DFT results

We ran r²SCAN+rVV10 on the etch step (*Si)2(*SiF)Si• + Cl2(g) → (*Si)2(*SiF)SiCl + Cl(g) (the dangling bond taking Cl from Cl2) on Si(100)-(2×1), with one F on each dimer atom (1.18 nm² cell) (remark: not checked against measurements; other bonds change too; the path was followed in a higher electronic state; without the halogen atom's spin-orbit coupling) and found that its reaction energy (from the separated reactants to the adsorbed products, before desorption) is -3.47 eV.

When Al3Li (Pm-3m, cubic) (Li-rich by 0.2 at.%) is calculated with PBEsol + dilute-defect thermodynamics (remark: the same calculation in r2SCAN missed its lab check on diffusion in compounds; a lower path may exist), the effective activation energy at 300 °C of diffusion by the Li vacancy, formation plus migration is 1.89 eV.

When the band of the Si-H stretch of SiH bonded to two Ge (one mode per cell) at the reacting site after the step Cl* + H* → HCl(g) (with both atoms from the first of two neighbouring top atoms that aren't dimerised (SiH-Cl and SiH-H); each site atom also has an outer H) on otherwise H-covered Ge(001)-2×1, with its top layer of Si (2.6 nm² surface cell) is calculated with rev-vdW-DF2 (remark: not checked against measurements; the product may have lower forms), the infrared intensity (per cell, field normal to the surface) is 17 km/mol.

We ran a mean-field microkinetic model on r²SCAN+rVV10//rev-vdW-DF2 (worse than guessing on published processes) on thermal ALD of CoSi2 on Si-terminated CoSi2(111) from CoCp(CO)2, then Si3H8 (doses: 10 Pa for 2 s then 100 Pa for 10 s, with 5 s purges) (remark: this model missed its lab check; growth from the precursor alone may be false; the model has no sink for the precursor's carbon, so any that stays limits growth; no growth of CoSi2, with solid SiC favoured; that may be false, as this functional puts deposition too far uphill) and found that its net Co growth per cycle (100 °C) is 0.00 atoms/nm² and its net Si growth per cycle (100 °C) is 0.00 atoms/nm².

We ran r²SCAN on one Sr interstitial in organosilicate glass (SiCOH) with one CH3 per Si (in the 0 charge state, mean over the most stable site of each cell) (remark: not checked against measurements; the glass is a bond-switching model) and found that its solution energy (against bulk Sr) is -0.01 eV and its solution energy (against a free Sr atom) is -1.84 eV.

When an adlayer of CH3 on Mo/Si-terminated tetragonal MoSi2(110) (1.25 nm² cell) is calculated with RPBE//rev-vdW-DF2 (remark: not checked against measurements; lies above a mixture of thinner and denser layers in rev-vdW-DF2), the mean adsorption energy per adsorbate (negative if bound) (3.2 per nm²) is -1.48 eV.

When an isolated pair of neutral C and Mo atoms (lowest electronic state found, relative to the separate atoms) is calculated with scalar-relativistic r²SCAN (remark: not checked against measurements), the interaction energy (0.9 Å apart) is 58.52 eV, the interaction energy (1 Å apart) is 31.34 eV, the interaction energy (1.1 Å apart) is 15.51 eV, the interaction energy (1.2 Å apart) is 6.256 eV, the interaction energy (1.3 Å apart) is 0.860 eV and the interaction energy (1.4 Å apart) is -2.202 eV.

When the reaction Hf(NMe2)4 → Hf(NMe2)3* + NMe2* (Hf(NMe2)4 = tetrakis(dimethylamido)hafnium) at a full inhibitor layer of butylphosphonic acid (bound by BuPO3H2 → PC4H10O3* + ½ H2; 5.7 per nm²), less one molecule per cell, on clean ruthenium (0001) surface (surface cell area 1.57 nm², p = 10 Pa) is calculated with transition-state theory on r²SCAN+rVV10 (remark: not checked against measurements; a surface atom is drawn up, over an unknown barrier; from a constrained structure, not a true saddle; the final products' energy is unknown; the reference layer relaxed to a lower form; with estimated vibrations), the log10 of the net rate per site in s⁻¹, ignoring competing reactions (150 °C) is -75.1, the log10 of the net rate per site in s⁻¹, ignoring competing reactions (250 °C) is -62.1 and the log10 of the net rate per site in s⁻¹, ignoring competing reactions (350 °C) is -53.1.

We ran HSE06 on a single oxygen vacancy co-decorated with H and F near the amorphous HfO2/amorphous In3GaZn2O8 heterointerface (distance from interface 1 into the amorphous In3GaZn2O8: 0.5 Å) (remark: one site in one model; a lower structure may be missing; not checked against measurements) and found that its passivation reaction energy (negative if exothermic) exchanging atoms with H2 molecules and F2 molecules (Fermi level at mid-gap of amorphous In3GaZn2O8) is -5.43 eV and its passivation reaction energy (negative if exothermic) from HF (Fermi level at mid-gap of amorphous In3GaZn2O8) is -2.53 eV.

We ran r²SCAN on substitutional tin (Sn_Ga) with additional hydrogen near the a-SiO2/a-InGaZnO4 heterointerface (distance from interface 1 into the amorphous InGaZnO4: 2.6 Å) (remark: one site in one model; shallow levels aren't counted) and found that its stable charge across the gap of amorphous InGaZnO4 is 2 e.

We ran r²SCAN+rVV10 with HSE06 band edges on interstitial Ta in zinc-blende InAs (F-43m) (remark: a lower state may be missing; this method missed its lab check) and found that its highest stable charge is 4 e and its lowest stable charge is 0.00 e.

We ran HSE06//r²SCAN+rVV10 on the reaction O(surface) + F2(g) → 2 F(surface) + 1/2 O2(g) on low-quartz SiO2(0001), initially bare with surface Si-O-Si linkages, after 7.0 O per square nanometer are each substituted with 2 F (1.44 nm² supercell) (remark: not checked against measurements; a rebuilt layer, which a real surface needn't reach) and found that its mean reaction energy (from zero up to this coverage) is -4.43 eV.

We ran LDA on rescaled PBEsol geometries on the type A step edge (close-packed, square-microfaceted) on the nitrogen-terminated (111) face of titanium nitride (Fm-3m, cubic) (single-height step on vicinal (223) with 12.0 Å wide terraces, no reconstruction, PBEsol lowest-energy edge at midpoint chemical potentials, minimum coordination number 3 at N, N-deficient by 0.33 atoms per repeat unit with respect to the bulk and terraces) (remark: the same calculation in r2SCAN+rVV10 missed its lab check; the unreconstructed terrace may be unstable against steps) and found that its step formation energy per period (chemical potentials midway between the pure elements' limits) is -956 meV, its step formation energy per length (chemical potentials midway between the pure elements' limits) is -323.3 meV/Å, its step formation energy per period (Ti-rich, at pure Ti's chemical potential) is -1682 meV and its step formation energy per period (N-rich, at pure N's chemical potential) is -230 meV.

We ran CCSD(T)//ωB97X-D3(BJ) on the gas-phase dissociative electron attachment e⁻ + MoMeF → MoF⁻ + CH3 (remark: not checked against measurements; a ground state's spin is unsure) and found that its thermochemical threshold energy at 0 K is 1.48 eV.

We ran TASK on oxygen vacancy near the a-Al2O3/a-InGa3Zn2O8 interface (interface 2, depth 4.0 Å into a-Al2O3, 3 aluminum neighbors) (remark: one site in one model; one charge is only metastable; the defect moves or rebonds away from this site; a lower structure may be missing; the same calculation in HSE06 missed its lab check) and found that its transition level above valence band of amorphous InGa3Zn2O8 (+2/+1) is 4.70 eV and its transition level above valence band of amorphous InGa3Zn2O8 (+2/0) is 3.53 eV.

When the reaction Zn(C2H5)* + H* → Zn* + C2H6* on Cu(111) is calculated with rev-vdW-DF2 (remark: this method puts whole depositions too far uphill), the reaction energy (each species adsorbed separately) is -0.33 eV.

When the Σ43 (335)[1-10] symmetric tilt grain boundary in CsCl-type IrAl is calculated with r²SCAN (remark: not checked against measurements), the work of separation is 3.47 J/m².

We ran rev-vdW-DF2 on Co/Si-terminated CoSi(100) with adsorbed CoI2 (remark: this method missed its lab check on binding energies) and found that its harmonic free energy of adsorption at 10 Pa (200 °C) is -3.07 eV, its harmonic free energy of adsorption at 10 Pa (300 °C) is -2.78 eV and its harmonic free energy of adsorption at 10 Pa (400 °C) is -2.50 eV.

When an In atom (with a share of the trapped electrons; neighbours O at 2.07 and 2.19 Å; nearest metal Zn at 2.67 Å; 1.97 Å from the defect) at an O vacancy holding one H (charge -1; as H on metal; the missing O was bonded to 3 In and 1 Zn; nearest metals Zn at 1.6 Å, In at 2.0 Å, In at 2.3 Å, In at 2.5 Å and Ga at 3.6 Å) in amorphous InGaZnO4 is calculated with r²SCAN ΔSCF (remark: not checked against measurements; a learned potential made the glass; metals trap two of the electrons, and in HSE06 such forms are almost never as stable as charge +1; without the cell's charged background, about 0.2 eV higher per unit of positive charge), the core-level In 3d binding-energy shift (relative to its element's mean in the defect-free film) is -0.12 eV.

We ran RPBE ΔSCF on r²SCAN+rVV10 geometries on a surface Ru atom (bonded to 6 Al and 4 Ru, and to Cl of the adsorbate; level with the adsorbate-free surface's top heavy atom; one of 3 alike) beside reacted WOCl4 (split into Cl3OW (on Al and Ru) and Cl (on Al and Ru)) on bare RuAl(110) (coverage 1.00 per nm²) (remark: its lab check passed, but had no case like this; other products may be lower) and found that its core-level Ru 3d5/2 binding-energy shift (relative to the substrate's own line) is -0.06 eV.

We ran HSE06 on r²SCAN geometries on a Ga atom (bonded to 4 O; 3.76 Å from the defect) at interstitial H (charge +1; as a hydroxyl; nearest metals Ga at 2.4 Å, In at 2.7 Å, In at 2.7 Å, Ga at 3.0 Å and Zn at 3.3 Å) in amorphous In-Ga-Zn oxide (In:Ga:Zn = 1:3:2) (remark: such values missed their lab check; a learned potential made the glass) and found that its quadrupole coupling C_Q of ⁷¹Ga is -11.7 MHz.

When Ni(CO)4* on the Ni-terminated δ-Ni2Si(100) surface (axes b < a < c) is calculated with detailed balance with unit sticking on rev-vdW-DF2 (remark: this method missed its lab check on binding energies; some starts fell apart, so it may be short-lived), the log10 of the desorption rate constant in s⁻¹ (200 °C) is -4.0, the log10 of the desorption rate constant in s⁻¹ (300 °C) is -0.4 and the log10 of the desorption rate constant in s⁻¹ (400 °C) is 2.1.

When the reaction Si-CH3 + HF → Si-F + CH4 of one molecule with one Si-CH3 bond in porous carbon-doped oxide (SiCOH) with a methyl-to-silicon ratio of 2:3 (Si27C18O45H54 supercell) (final state of the reaction at one representative bond, initial d(Si–C) = 1.84 Å, attacked Si bound to 3 O + 1 C, leaving C to 3 H + 1 Si, initial angles to the bond at C = 111°, 111°, 111°) is calculated with r²SCAN+rVV10 (remark: the glass is a bond-switching model), the Bader charge of the attacked Si is 3.28 e and the Bader charge of the molecule's F is -0.85 e.

We ran ωB97X-D3(BJ) on gaseous Mo(NtBu)2F2⁻ (doublet, anion of: bis(tert-butylimido)difluoromolybdenum) and found that its Mo-N distance (center to ligand) is 1.748 Å, its Mo-F distance (center to ligand) is 1.967 Å, its F-Mo-F angle is 85 degrees, its F-Mo-N angle is 114 degrees and its N-Mo-N angle is 113 degrees.

We ran r²SCAN+rVV10 on SiMe3(OMe) adsorbed on bare β-Mo2N(001) (molecularly adsorbed at 0.69 per nm²) (remark: the surface is metastable, as it has a lower form) and found that its net Bader charge on the adsorbate is -0.09 e and its work function change on adsorption is -0.83 eV.

We ran transition-state theory on r²SCAN-D4//PBE0-D3(BJ) on the gas-phase reaction AsH2(nPr) → AsH3 + propene (remark: not checked against measurements) and found that its log10 of the high-pressure rate constant in s⁻¹ (200 °C) is -13.0, its log10 of the high-pressure rate constant in s⁻¹ (300 °C) is -8.3 and its log10 of the high-pressure rate constant in s⁻¹ (400 °C) is -5.0.

When AlH2I on Mo(110) is calculated with detailed balance with unit sticking on rev-vdW-DF2 (remark: this method missed its lab check on binding energies; a bond is so stretched that an adsorbate may be little more than its pieces), the log10 of the desorption rate constant in s⁻¹ (200 °C) is -22.4, the log10 of the desorption rate constant in s⁻¹ (300 °C) is -15.6 and the log10 of the desorption rate constant in s⁻¹ (400 °C) is -10.9.

We ran B3LYP-D4/C-PCM on the first intermediate in the aqueous cleavage of the Si-O bond of Si(OSiH3)(OH)2-OSiH3 (a cluster model of SiO2) by water (3 further explicit waters, in pure water, associative path; at this point: adduct) and found that its Si-O distance (bond to the leaving group) is 1.711 Å.

We ran HSE06-D3(BJ)//r²SCAN+rVV10 on the reaction EtOH → OEt* + H* (by O-H scission, opening one of the surface's Si-N bonds; EtOH = ethanol) on β-Si3N4(0001) surface with OH and NH densities of 6.0 and 6.0 nm⁻², respectively (surface cell area 1.50 nm²) (remark: not checked against measurements; the slab has a lower form) and found that its reaction energy (from the separated reactants to the adsorbed products) is 0.40 eV.

When gaseous Si(CH2tBu)F3 (name: trifluoro(neopentyl)silane) is calculated with PBE0-D3(BJ)//ωB97X-D3(BJ) (remark: this method's mean absolute error is over its lab check's limit; the ion is at best metastable; a dipole-bound anion wouldn't show in this basis), the adiabatic electron affinity is -0.74 eV.

We ran r²SCAN-D4/SMD//B3LYP-D4 on the aqueous cleavage of the Si-O bond of Si(OH)-O at a corner of the prism Si6O9, on the edge between its two triangles, whose other corners bear H (a cluster model of SiO2) by HF2⁻ (3 further explicit waters, etchant at 1 mol/L, associative path) (remark: this method missed its lab check) and found that its Gibbs energy of the reactant complex relative to the separated reactants (25 °C) is 10.4 kJ/mol, its Gibbs energy of the first transition state relative to the separated reactants (Si-F forms, 25 °C) is 36.3 kJ/mol, its Gibbs energy of the first intermediate relative to the separated reactants (adduct, 25 °C) is 16.3 kJ/mol, its Gibbs energy of the second transition state relative to the separated reactants (Si-F forms and H transfer, 25 °C) is 44.0 kJ/mol, its Gibbs energy of the second intermediate relative to the separated reactants (adduct, 25 °C) is 36.5 kJ/mol and its Gibbs energy of the product complex relative to the separated reactants (25 °C) is -2.4 kJ/mol.

When an α-In2Se3-type monolayer of Ga2Se3 in its polar form (the polar form is taken with its fourfold metal below and sixfold above, in an applied vertical field D/ε0, positive upward, atoms held fixed) is calculated with r²SCAN+rVV10 (remark: not checked against measurements), the out-of-plane electronic polarizability per area over ε0 (slope of the potential step against the field) is 8.08 Å.